Relaxed structures from a DFT study of F on O's site next to Zn on In's site in In2O3 (Ia-3)

They can include metastable forms and reference structures, such as a clean host or a free molecule. Learned potentials proposed many of the starting structures, and made any amorphous part.

A periodic cell (FIn63O95Zn, charge +1, net moment 1 μB), relaxed in HSE06:
160
Lattice="-10.1395 0 10.1395 -10.1395 0 -10.1395 0 -10.1395 -10.1395" pbc="T T T"
O -8.942 -9.029 -16.772
O -11.71 -8.938 -16.333
In -10.142 -7.611 -15.547
In -7.589 -9.794 -15.212
O -13.642 -8.942 -14.085
O -8.993 -8.575 -14.013
O -11.252 -6.657 -14.002
O -6.187 -9.013 -13.674
In -9.789 -10.133 -12.671
In -12.673 -7.615 -12.658
In -7.592 -7.602 -12.672
In -10.478 -5.084 -12.668
O -11.328 -9.038 -11.655
O -8.944 -6.197 -11.695
O -3.956 -8.592 -11.415
O -8.564 -8.945 -11.257
O -14.09 -8.583 -11.311
O -6.178 -6.64 -11.34
O -11.253 -3.522 -11.332
O -11.704 -6.282 -11.237
In -10.147 -7.621 -10.457
In -2.528 -9.803 -10.167
In -12.689 -9.815 -10.111
In -7.61 -5.417 -10.14
In -12.673 -4.729 -10.141
In -15.214 -7.591 -9.8
In -5.073 -7.616 -9.82
In -10.141 -2.546 -9.794
O -16.814 -8.92 -9.057
O -6.647 -8.943 -9.023
O -1.119 -8.576 -8.953
O -13.651 -6.269 -9.023
O -3.517 -6.269 -9.039
O -8.574 -3.885 -9.016
O -14.093 -3.5 -8.955
O -11.706 -1.196 -9.038
O -11.282 -8.606 -8.86
O -9.043 -6.648 -8.937
O -3.882 -9.025 -8.617
O -16.41 -6.178 -8.575
O -6.276 -6.19 -8.579
O -11.339 -3.958 -8.564
O -8.938 -1.122 -8.561
O -14.046 -9.045 -8.538
In -15.651 -10.087 -7.657
In -5.418 -10.134 -7.614
In -17.767 -7.584 -7.609
In -12.716 -7.602 -7.579
In -7.625 -7.609 -7.606
In -2.537 -7.602 -7.619
In -9.806 -5.073 -7.6
In -4.74 -5.074 -7.616
In -14.879 -5.047 -7.615
In -12.678 -2.525 -7.608
In -7.599 -2.544 -7.603
In -10.485 0.001 -7.611
O -9.025 -9.023 -6.616
O -11.343 -6.209 -6.629
O -1.204 -6.181 -6.631
O -6.26 -3.952 -6.621
O -16.417 -3.945 -6.633
O -14.02 -1.1 -6.642
O -16.341 -8.554 -6.28
O -6.214 -8.569 -6.267
O -14.112 -6.603 -6.272
O -3.962 -6.624 -6.271
O -9.016 -3.499 -6.26
O -11.258 -1.559 -6.268
O -18.721 -6.257 -6.176
O -8.581 -6.264 -6.184
O -13.649 -3.862 -6.19
O -3.511 -3.839 -6.178
O -6.546 -1.184 -6.184
O -11.826 -8.934 -6.019
In -10.141 -7.583 -5.378
In -5.076 -2.571 -5.364
In -15.214 -2.523 -5.414
In -7.612 -9.796 -5.064
In -12.675 -5.392 -5.071
In -2.538 -5.427 -5.064
In -17.754 -4.713 -5.064
In -7.613 -4.733 -5.062
In -12.676 -0.336 -5.072
In -15.213 -7.573 -4.756
In -5.075 -7.606 -4.727
In -10.138 -2.521 -4.731
O -13.514 -8.913 -4.085
O -16.779 -6.261 -3.957
O -6.637 -6.263 -3.955
O -11.705 -3.857 -3.958
O -1.568 -3.897 -3.96
O -3.895 -1.503 -3.984
O -8.553 -1.19 -3.966
O -9.022 -8.57 -3.869
O -11.244 -6.596 -3.866
O -16.323 -3.502 -3.876
O -6.182 -3.511 -3.852
O -14.091 -1.559 -3.877
O -6.262 -9.023 -3.504
O -14.014 -6.195 -3.51
O -3.875 -6.194 -3.502
O -19.088 -3.956 -3.501
O -8.943 -3.943 -3.504
O -11.324 -1.098 -3.504
In -2.525 -2.545 -2.558
In -4.706 -0.045 -2.579
In -12.645 -7.582 -2.541
In -7.604 -7.605 -2.532
In -15.552 -5.067 -2.538
In -5.41 -5.081 -2.526
In -10.474 -5.049 -2.527
In -17.743 -2.54 -2.534
In -12.672 -2.523 -2.538
In -7.607 -2.537 -2.529
In -14.868 0 -2.531
O -11.333 -9.014 -1.575
O -8.942 -6.18 -1.564
O -14.013 -3.954 -1.57
O -3.872 -3.95 -1.581
O -16.401 -1.119 -1.563
O -6.256 -1.115 -1.588
O -6.185 -6.636 -1.197
O -11.256 -3.493 -1.196
O -19.16 -1.577 -1.187
O -9.018 -1.562 -1.195
O -3.499 -1.202 -1.152
O -8.58 -8.947 -1.12
O -11.699 -6.257 -1.114
O -16.77 -3.879 -1.11
O -6.634 -3.875 -1.112
O -13.643 -1.198 -1.109
In -5.069 -2.536 -0.353
In -10.137 -7.602 -0.345
In -15.205 -2.538 -0.341
In -7.607 -5.407 -0.002
In -12.683 -4.732 -0.015
In -17.761 -0.353 -0.016
In -7.601 -0.345 -0.003
In -10.126 -2.542 0.333
O -8.57 -3.872 1.118
O -11.719 -1.228 1.138
O -9.033 -6.63 1.194
O -14.08 -3.501 1.209
O -16.329 -1.561 1.195
O -6.19 -1.562 1.182
O -11.313 -3.994 1.543
O -8.96 -1.115 1.572
In -9.788 -5.077 2.543
In -12.594 -2.623 2.543
In -7.609 -2.529 2.535
In -10.512 -0.052 2.569
F -14.039 -1.14 3.339
O -9.051 -3.484 3.873
O -11.347 -1.53 3.918
O -6.642 -1.184 3.946
Zn -12.508 -0.362 5.238
In -10.154 -2.529 5.424
O -8.566 -1.196 6.185
O -11.301 -1.148 6.681
In -9.79 -0.006 7.61

A periodic cell (FIn63O95Zn), relaxed in HSE06:
160
Lattice="-10.1395 0 10.1395 -10.1395 0 -10.1395 0 -10.1395 -10.1395" pbc="T T T"
O -8.947 -9.022 -16.777
O -11.706 -8.947 -16.327
In -10.141 -7.603 -15.553
In -7.605 -9.795 -15.21
O -13.642 -8.945 -14.097
O -9.025 -8.571 -14.018
O -11.258 -6.633 -14.018
O -6.268 -9.023 -13.643
In -14.86 -10.134 -12.672
In -4.741 -10.132 -12.66
In -12.678 -7.608 -12.674
In -7.608 -7.607 -12.671
In -10.492 -5.086 -12.659
O -11.335 -9.027 -11.717
O -8.947 -6.191 -11.701
O -8.573 -8.945 -11.257
O -14.091 -8.576 -11.329
O -3.951 -8.571 -11.331
O -6.184 -6.635 -11.335
O -11.714 -6.259 -11.259
O -11.261 -3.494 -11.341
In -10.141 -7.605 -10.485
In -12.656 -9.801 -10.118
In -2.533 -9.798 -10.14
In -7.604 -5.416 -10.136
In -12.682 -4.729 -10.135
In -15.208 -7.602 -9.795
In -5.072 -7.608 -9.794
In -10.14 -2.539 -9.794
O -16.784 -8.94 -9.023
O -6.629 -8.945 -9.029
O -1.112 -8.577 -8.952
O -11.261 -8.549 -8.973
O -13.646 -6.269 -9.017
O -3.5 -6.268 -9.027
O -8.571 -3.873 -9.025
O -11.705 -1.198 -9.025
O -9.021 -6.63 -8.949
O -14.095 -3.504 -8.945
O -14.029 -9.03 -8.572
O -3.87 -9.028 -8.573
O -16.41 -6.181 -8.571
O -6.266 -6.191 -8.572
O -11.332 -3.961 -8.573
O -8.943 -1.116 -8.573
Zn -10.371 -9.959 -7.778
In -15.556 -10.134 -7.603
In -17.751 -7.598 -7.607
In -12.662 -7.647 -7.602
In -7.614 -7.614 -7.604
In -2.533 -7.607 -7.608
In -14.867 -5.076 -7.601
In -9.796 -5.081 -7.601
In -4.734 -5.085 -7.602
In -12.675 -2.54 -7.604
In -7.6 -2.538 -7.605
In -10.484 -0.003 -7.605
O -8.943 -9.02 -6.66
O -11.335 -6.215 -6.642
O -1.195 -6.186 -6.638
O -6.26 -3.955 -6.631
O -16.417 -3.946 -6.64
O -14.015 -1.121 -6.635
O -16.331 -8.57 -6.263
O -6.172 -8.572 -6.268
O -14.088 -6.653 -6.265
O -3.951 -6.632 -6.263
O -9.022 -3.5 -6.267
O -11.255 -1.569 -6.266
O -11.671 -9.042 -6.229
O -18.719 -6.25 -6.189
O -8.578 -6.261 -6.182
O -13.645 -3.885 -6.185
O -3.492 -3.86 -6.206
O -6.616 -1.193 -6.185
In -10.149 -7.657 -5.445
In -15.21 -2.535 -5.415
In -5.064 -2.542 -5.408
In -7.62 -9.789 -5.094
In -12.666 -5.428 -5.077
In -2.536 -5.41 -5.077
In -17.733 -4.727 -5.076
In -7.609 -4.73 -5.068
In -12.675 -0.347 -5.07
In -15.219 -7.593 -4.727
In -5.071 -7.607 -4.725
In -10.138 -2.537 -4.727
O -16.778 -6.264 -3.954
O -6.635 -6.264 -3.953
O -11.702 -3.885 -3.955
O -8.57 -1.194 -3.958
O -13.661 -8.925 -3.944
O -9.025 -8.584 -3.878
O -11.251 -6.655 -3.887
O -1.561 -3.876 -3.949
O -16.323 -3.504 -3.875
O -6.183 -3.501 -3.87
O -14.094 -1.568 -3.871
O -3.951 -1.549 -3.88
O -6.267 -9.028 -3.507
O -14.015 -6.18 -3.505
O -3.875 -6.18 -3.507
O -19.061 -3.986 -3.467
O -8.944 -3.953 -3.503
O -11.332 -1.12 -3.509
In -9.793 -10.136 -2.545
In -12.673 -7.598 -2.535
In -7.603 -7.607 -2.538
In -15.551 -5.071 -2.534
In -10.481 -5.072 -2.54
In -5.418 -5.072 -2.53
In -17.726 -2.534 -2.521
In -12.667 -2.536 -2.532
In -7.611 -2.533 -2.527
In -2.544 -2.531 -2.542
In -9.796 -0.001 -2.535
O -11.337 -9.039 -1.579
O -8.945 -6.186 -1.567
O -14.012 -3.955 -1.573
O -3.881 -3.949 -1.568
O -16.402 -1.107 -1.56
O -6.27 -1.115 -1.556
O -6.189 -6.634 -1.19
O -11.252 -3.501 -1.181
O -19.17 -1.565 -1.2
O -9.036 -1.566 -1.194
O -8.575 -8.946 -1.117
O -11.701 -6.27 -1.121
O -16.772 -3.877 -1.112
O -6.643 -3.874 -1.108
O -13.635 -1.195 -1.107
O -3.501 -1.193 -1.123
In -15.215 -2.529 -0.358
In -10.136 -7.608 -0.348
In -5.077 -2.533 -0.337
In -7.615 -5.403 0.009
In -12.673 -4.734 -0.011
In -17.748 -0.339 0.005
In -7.626 -0.345 0.019
In -10.162 -2.487 0.38
O -8.593 -3.864 1.137
O -9.035 -6.628 1.195
O -14.137 -3.53 1.169
O -16.318 -1.562 1.198
O -6.189 -1.566 1.202
O -11.709 -1.173 1.181
O -11.363 -3.943 1.577
O -8.971 -1.081 1.578
In -12.753 -2.522 2.442
In -9.81 -5.056 2.537
In -7.638 -2.499 2.545
In -5.413 0 2.534
O -13.98 -1.112 3.512
O -9.053 -3.48 3.906
F -11.279 -1.731 3.903
O -6.636 -1.192 3.961
In -12.708 -0.286 5.073
In -10.088 -2.583 5.507
O -8.561 -1.204 6.195
O -11.326 -1.115 6.552

A periodic cell (FIn63O95Zn, charge +1, net moment 1 μB), relaxed in DD-r2SCAN (23.2% exact exchange):
160
Lattice="-10.079 0 10.079 -10.079 0 -10.079 0 -10.079 -10.079" pbc="T T T"
O -8.885 -8.982 -16.672
O -11.639 -8.884 -16.236
In -10.078 -7.567 -15.455
In -7.54 -9.739 -15.122
O -13.559 -8.889 -14.006
O -8.931 -8.525 -13.929
O -11.178 -6.619 -13.92
O -6.128 -8.959 -13.595
In -9.73 -10.074 -12.597
In -12.595 -7.572 -12.586
In -7.547 -7.559 -12.591
In -10.416 -5.054 -12.591
O -11.261 -8.988 -11.599
O -8.888 -6.158 -11.624
O -3.939 -8.548 -11.373
O -6.136 -6.601 -11.274
O -11.185 -3.5 -11.265
O -8.511 -8.892 -11.188
O -14.006 -8.533 -11.247
O -11.635 -6.247 -11.172
In -10.088 -7.577 -10.394
In -12.608 -9.756 -10.054
In -2.509 -9.749 -10.11
In -7.565 -5.386 -10.076
In -12.596 -4.707 -10.078
In -5.043 -7.573 -9.765
In -15.118 -7.548 -9.74
In -10.078 -2.534 -9.736
O -16.71 -8.868 -9.003
O -6.604 -8.889 -8.974
O -13.563 -6.241 -8.965
O -3.496 -6.237 -8.993
O -8.521 -3.861 -8.962
O -11.634 -1.193 -8.989
O -1.107 -8.527 -8.901
O -8.988 -6.609 -8.881
O -14.01 -3.483 -8.897
O -11.209 -8.551 -8.825
O -3.854 -8.976 -8.577
O -13.957 -9.001 -8.486
O -6.239 -6.153 -8.526
O -16.312 -6.141 -8.523
O -11.271 -3.939 -8.512
O -8.88 -1.114 -8.509
In -5.382 -10.075 -7.569
In -15.549 -10.032 -7.608
In -7.578 -7.566 -7.557
In -2.52 -7.558 -7.577
In -17.661 -7.542 -7.567
In -14.786 -5.022 -7.57
In -9.748 -5.048 -7.55
In -4.714 -5.046 -7.568
In -12.599 -2.513 -7.563
In -7.552 -2.531 -7.556
In -10.421 -0.001 -7.567
In -12.632 -7.578 -7.52
O -8.947 -8.977 -6.58
O -11.28 -6.169 -6.587
O -1.196 -6.143 -6.594
O -16.318 -3.927 -6.594
O -6.224 -3.932 -6.578
O -13.93 -1.091 -6.606
O -16.243 -8.503 -6.245
O -6.161 -8.52 -6.233
O -14.03 -6.563 -6.235
O -3.937 -6.587 -6.238
O -8.964 -3.479 -6.224
O -11.186 -1.551 -6.234
O -18.606 -6.226 -6.137
O -8.535 -6.234 -6.14
O -13.566 -3.837 -6.149
O -3.492 -3.815 -6.133
O -6.503 -1.179 -6.143
O -11.746 -8.901 -5.998
In -10.098 -7.562 -5.354
In -15.122 -2.509 -5.382
In -5.043 -2.553 -5.328
In -7.565 -9.739 -5.037
In -12.597 -5.359 -5.041
In -2.521 -5.396 -5.035
In -17.65 -4.683 -5.035
In -7.568 -4.71 -5.033
In -12.599 -0.335 -5.044
In -5.041 -7.563 -4.701
In -15.147 -7.498 -4.738
In -10.076 -2.507 -4.704
O -13.422 -8.827 -4.1
O -3.876 -1.471 -3.953
O -16.69 -6.22 -3.93
O -6.594 -6.229 -3.934
O -1.562 -3.873 -3.936
O -11.633 -3.834 -3.935
O -14.009 -1.552 -3.852
O -8.497 -1.186 -3.943
O -8.973 -8.521 -3.844
O -11.178 -6.562 -3.839
O -16.223 -3.481 -3.849
O -6.141 -3.487 -3.823
O -6.227 -8.973 -3.484
O -13.935 -6.154 -3.486
O -3.847 -6.156 -3.482
O -18.973 -3.936 -3.476
O -8.887 -3.925 -3.484
O -11.256 -1.091 -3.487
In -7.559 -7.561 -2.52
In -12.568 -7.515 -2.51
In -5.376 -5.055 -2.51
In -15.461 -5.031 -2.518
In -10.409 -5.018 -2.512
In -17.638 -2.523 -2.517
In -12.595 -2.508 -2.523
In -7.569 -2.529 -2.508
In -2.511 -2.529 -2.54
In -4.703 -0.069 -2.54
In -14.779 0 -2.517
O -11.272 -8.959 -1.57
O -8.886 -6.141 -1.556
O -13.926 -3.932 -1.558
O -3.848 -3.93 -1.57
O -16.305 -1.11 -1.552
O -6.236 -1.114 -1.565
O -6.145 -6.6 -1.19
O -11.186 -3.47 -1.19
O -19.05 -1.567 -1.182
O -8.973 -1.554 -1.188
O -8.53 -8.893 -1.11
O -11.624 -6.217 -1.096
O -16.671 -3.854 -1.097
O -6.595 -3.855 -1.101
O -13.56 -1.193 -1.101
O -3.486 -1.203 -1.133
In -10.073 -7.559 -0.343
In -15.113 -2.521 -0.337
In -5.044 -2.531 -0.34
In -7.561 -5.378 0
In -12.607 -4.7 -0.011
In -17.653 -0.35 -0.014
In -7.569 -0.345 0.01
In -10.071 -2.522 0.338
O -8.519 -3.847 1.11
O -11.656 -1.22 1.135
O -8.98 -6.592 1.189
O -14.001 -3.48 1.208
O -16.225 -1.554 1.193
O -6.153 -1.556 1.182
O -11.248 -3.975 1.534
O -8.913 -1.103 1.571
In -9.728 -5.047 2.527
In -12.521 -2.609 2.53
In -7.567 -2.513 2.524
In -10.463 -0.035 2.57
F -13.946 -1.131 3.339
O -8.996 -3.47 3.851
O -11.265 -1.551 3.888
O -6.599 -1.181 3.926
Zn -12.413 -0.384 5.173
In -10.092 -2.519 5.394
O -8.515 -1.193 6.144
O -11.239 -1.138 6.64
In -9.734 -0.005 7.561

A periodic cell (FIn63O95Zn), relaxed in DD-r2SCAN (23.2% exact exchange):
160
Lattice="-10.079 0 10.079 -10.079 0 -10.079 0 -10.079 -10.079" pbc="T T T"
O -8.891 -8.97 -16.677
O -11.636 -8.891 -16.226
In -10.08 -7.557 -15.46
In -7.56 -9.737 -15.119
O -13.56 -8.889 -14.015
O -8.973 -8.519 -13.932
O -11.188 -6.592 -13.932
O -6.232 -8.971 -13.561
In -14.771 -10.073 -12.596
In -4.713 -10.071 -12.585
In -12.602 -7.562 -12.598
In -7.562 -7.561 -12.595
In -10.427 -5.054 -12.584
O -11.27 -8.976 -11.647
O -8.891 -6.15 -11.631
O -14.009 -8.524 -11.263
O -3.93 -8.52 -11.266
O -6.144 -6.595 -11.269
O -11.19 -3.472 -11.276
O -8.521 -8.889 -11.187
O -11.644 -6.223 -11.189
In -10.08 -7.559 -10.422
In -12.579 -9.741 -10.056
In -2.518 -9.74 -10.078
In -7.558 -5.383 -10.075
In -12.606 -4.702 -10.075
In -15.118 -7.557 -9.737
In -5.042 -7.562 -9.736
In -10.079 -2.523 -9.736
O -16.684 -8.885 -8.971
O -6.59 -8.89 -8.978
O -13.564 -6.234 -8.966
O -3.479 -6.233 -8.975
O -8.52 -3.848 -8.974
O -11.636 -1.193 -8.974
O -11.191 -8.497 -8.916
O -1.103 -8.525 -8.896
O -8.97 -6.59 -8.893
O -14.014 -3.483 -8.889
O -13.944 -8.979 -8.52
O -3.845 -8.977 -8.521
O -6.231 -6.151 -8.52
O -16.314 -6.142 -8.519
O -11.267 -3.94 -8.522
O -8.887 -1.107 -8.521
Zn -10.313 -9.904 -7.726
In -15.463 -10.073 -7.557
In -17.645 -7.553 -7.561
In -12.586 -7.601 -7.558
In -7.569 -7.57 -7.559
In -2.518 -7.562 -7.561
In -9.738 -5.05 -7.555
In -4.706 -5.054 -7.556
In -14.779 -5.045 -7.556
In -12.599 -2.525 -7.558
In -7.555 -2.523 -7.559
In -10.421 -0.002 -7.559
O -8.889 -8.973 -6.621
O -11.269 -6.175 -6.602
O -1.19 -6.146 -6.598
O -16.322 -3.925 -6.601
O -6.224 -3.934 -6.59
O -13.928 -1.111 -6.596
O -11.601 -8.987 -6.192
O -16.231 -8.518 -6.227
O -6.133 -8.52 -6.233
O -14.006 -6.613 -6.23
O -3.931 -6.592 -6.227
O -3.47 -3.834 -6.165
O -8.971 -3.48 -6.231
O -11.185 -1.56 -6.23
O -18.607 -6.214 -6.149
O -8.526 -6.228 -6.142
O -13.564 -3.86 -6.144
O -6.578 -1.188 -6.144
In -10.088 -7.612 -5.412
In -15.119 -2.52 -5.382
In -5.034 -2.526 -5.374
In -7.574 -9.731 -5.064
In -12.589 -5.394 -5.046
In -2.52 -5.376 -5.046
In -17.629 -4.699 -5.045
In -7.564 -4.703 -5.038
In -12.599 -0.344 -5.039
In -5.041 -7.561 -4.698
In -15.128 -7.548 -4.699
In -10.077 -2.522 -4.699
O -13.578 -8.869 -3.924
O -8.974 -8.531 -3.853
O -11.18 -6.616 -3.862
O -16.679 -6.228 -3.933
O -6.595 -6.229 -3.932
O -11.632 -3.859 -3.933
O -1.552 -3.848 -3.93
O -3.93 -1.539 -3.854
O -8.519 -1.189 -3.936
O -16.223 -3.482 -3.849
O -6.144 -3.48 -3.844
O -14.012 -1.558 -3.845
O -6.231 -8.977 -3.486
O -13.928 -6.14 -3.484
O -3.849 -6.14 -3.485
O -8.888 -3.932 -3.481
O -11.266 -1.11 -3.487
O -18.946 -3.962 -3.448
In -9.736 -10.075 -2.53
In -12.598 -7.553 -2.52
In -7.558 -7.561 -2.523
In -15.457 -5.041 -2.519
In -10.418 -5.042 -2.523
In -5.384 -5.041 -2.514
In -17.621 -2.518 -2.506
In -12.591 -2.52 -2.516
In -7.566 -2.518 -2.51
In -2.528 -2.515 -2.526
In -9.738 0 -2.52
O -11.272 -8.988 -1.569
O -8.889 -6.147 -1.558
O -13.926 -3.933 -1.563
O -3.855 -3.927 -1.558
O -16.306 -1.098 -1.551
O -6.235 -1.105 -1.546
O -6.15 -6.594 -1.185
O -11.181 -3.479 -1.174
O -19.059 -1.556 -1.195
O -8.985 -1.556 -1.187
O -8.524 -8.89 -1.107
O -11.632 -6.234 -1.11
O -16.672 -3.851 -1.103
O -6.603 -3.849 -1.098
O -13.552 -1.19 -1.095
O -3.48 -1.187 -1.113
In -15.123 -2.514 -0.355
In -10.076 -7.562 -0.344
In -5.047 -2.517 -0.334
In -7.57 -5.369 0.009
In -12.597 -4.706 -0.01
In -17.642 -0.337 0.004
In -7.581 -0.342 0.021
In -10.101 -2.471 0.379
O -8.542 -3.839 1.127
O -8.984 -6.588 1.19
O -14.054 -3.508 1.166
O -16.218 -1.553 1.193
O -6.15 -1.557 1.198
O -11.638 -1.164 1.176
O -11.297 -3.92 1.57
O -8.917 -1.071 1.572
In -12.675 -2.505 2.432
In -9.752 -5.026 2.521
In -7.593 -2.484 2.531
In -5.38 0 2.519
O -13.897 -1.103 3.492
O -9.005 -3.458 3.878
F -11.211 -1.71 3.877
O -6.595 -1.187 3.942
In -12.631 -0.286 5.041
In -10.03 -2.564 5.47
O -8.51 -1.198 6.155
O -11.26 -1.105 6.513

A periodic cell (FIn63O95Zn, charge +1, net moment 1 μB), relaxed in r2SCAN:
160
Lattice="-10.1569 0 10.1569 -10.1569 0 -10.1569 0 -10.1569 -10.1569" pbc="T T T"
O -8.956 -9.043 -16.803
O -11.73 -8.957 -16.355
In -10.162 -7.621 -15.574
In -7.61 -9.813 -15.236
O -13.662 -8.961 -14.112
O -9.025 -8.589 -14.038
O -11.272 -6.66 -14.029
O -6.234 -9.035 -13.687
In -9.808 -10.154 -12.696
In -12.694 -7.628 -12.684
In -7.611 -7.617 -12.697
In -10.5 -5.087 -12.689
O -11.352 -9.056 -11.696
O -8.961 -6.204 -11.721
O -3.961 -8.597 -11.389
O -6.192 -6.654 -11.358
O -11.274 -3.516 -11.355
O -8.581 -8.96 -11.276
O -14.116 -8.598 -11.335
O -11.729 -6.288 -11.262
In -10.163 -7.63 -10.485
In -2.534 -9.82 -10.171
In -7.623 -5.428 -10.158
In -12.699 -4.737 -10.161
In -12.708 -9.833 -10.138
In -15.238 -7.607 -9.817
In -5.08 -7.626 -9.826
In -10.158 -2.551 -9.81
O -16.846 -8.933 -9.074
O -11.729 -1.204 -9.05
O -6.653 -8.959 -9.039
O -1.116 -8.589 -8.96
O -9.052 -6.662 -8.954
O -13.669 -6.286 -9.033
O -3.515 -6.277 -9.049
O -8.587 -3.892 -9.033
O -14.121 -3.509 -8.969
O -11.299 -8.609 -8.919
O -14.07 -9.071 -8.559
O -3.882 -9.043 -8.608
O -16.437 -6.191 -8.586
O -6.283 -6.198 -8.59
O -11.359 -3.974 -8.578
O -8.954 -1.123 -8.575
In -15.681 -10.107 -7.671
In -5.423 -10.156 -7.622
In -17.796 -7.595 -7.619
In -12.73 -7.639 -7.596
In -7.627 -7.623 -7.617
In -2.539 -7.616 -7.624
In -14.901 -5.07 -7.621
In -9.82 -5.09 -7.614
In -4.744 -5.082 -7.628
In -12.699 -2.541 -7.619
In -7.614 -2.55 -7.616
In -10.504 -0.002 -7.62
O -14.04 -1.116 -6.652
O -8.992 -9.045 -6.637
O -11.36 -6.238 -6.647
O -1.205 -6.189 -6.644
O -16.45 -3.958 -6.646
O -6.27 -3.961 -6.633
O -16.367 -8.573 -6.289
O -6.202 -8.584 -6.276
O -14.129 -6.647 -6.274
O -3.966 -6.632 -6.277
O -9.033 -3.509 -6.273
O -11.275 -1.571 -6.278
O -18.754 -6.262 -6.185
O -8.594 -6.279 -6.192
O -13.672 -3.887 -6.197
O -3.514 -3.845 -6.192
O -6.565 -1.189 -6.194
O -11.78 -9.011 -6.123
In -10.157 -7.625 -5.405
In -5.082 -2.571 -5.385
In -15.239 -2.536 -5.422
In -7.615 -9.813 -5.072
In -12.695 -5.426 -5.078
In -2.541 -5.43 -5.072
In -17.785 -4.722 -5.071
In -7.625 -4.742 -5.071
In -12.697 -0.343 -5.08
In -15.23 -7.621 -4.747
In -5.078 -7.618 -4.733
In -10.156 -2.535 -4.737
O -13.581 -9.002 -4.002
O -16.804 -6.277 -3.969
O -6.646 -6.27 -3.961
O -11.726 -3.883 -3.966
O -1.571 -3.893 -3.966
O -3.868 -1.495 -4.03
O -8.571 -1.198 -3.974
O -9.034 -8.586 -3.876
O -11.266 -6.64 -3.879
O -16.348 -3.512 -3.88
O -6.182 -3.505 -3.858
O -14.116 -1.57 -3.881
O -6.27 -9.037 -3.505
O -14.036 -6.232 -3.508
O -3.879 -6.201 -3.505
O -19.122 -3.961 -3.507
O -8.955 -3.956 -3.507
O -11.346 -1.113 -3.509
In -2.523 -2.531 -2.571
In -4.704 -0.021 -2.585
In -12.67 -7.623 -2.539
In -7.615 -7.616 -2.537
In -15.579 -5.087 -2.543
In -10.494 -5.073 -2.537
In -5.417 -5.086 -2.528
In -17.772 -2.545 -2.537
In -12.693 -2.539 -2.544
In -7.617 -2.538 -2.532
In -14.89 -0.002 -2.537
O -11.347 -9.038 -1.564
O -8.956 -6.192 -1.567
O -14.037 -3.971 -1.577
O -3.875 -3.947 -1.591
O -16.428 -1.121 -1.567
O -6.26 -1.111 -1.595
O -6.193 -6.646 -1.197
O -11.272 -3.503 -1.196
O -19.195 -1.582 -1.191
O -9.033 -1.565 -1.195
O -3.501 -1.2 -1.161
O -8.589 -8.96 -1.12
O -11.721 -6.276 -1.12
O -16.8 -3.887 -1.112
O -6.646 -3.879 -1.113
O -13.66 -1.207 -1.11
In -5.075 -2.534 -0.356
In -10.153 -7.618 -0.341
In -15.233 -2.545 -0.345
In -7.619 -5.415 0
In -12.701 -4.744 -0.016
In -17.791 -0.354 -0.015
In -7.614 -0.342 -0.002
In -10.146 -2.541 0.338
O -8.584 -3.876 1.123
O -9.048 -6.639 1.199
O -14.107 -3.502 1.208
O -16.357 -1.567 1.197
O -6.201 -1.566 1.185
O -11.742 -1.224 1.157
O -11.337 -3.992 1.552
O -8.983 -1.111 1.582
In -9.807 -5.081 2.547
In -12.631 -2.618 2.545
In -7.624 -2.529 2.54
In -10.534 -0.02 2.577
F -14.068 -1.133 3.346
O -9.085 -3.472 3.879
O -11.416 -1.513 3.968
O -6.649 -1.192 3.957
Zn -12.541 -0.264 5.222
In -10.177 -2.521 5.445
O -8.577 -1.199 6.196
O -11.333 -1.109 6.672
In -9.804 -0.001 7.624
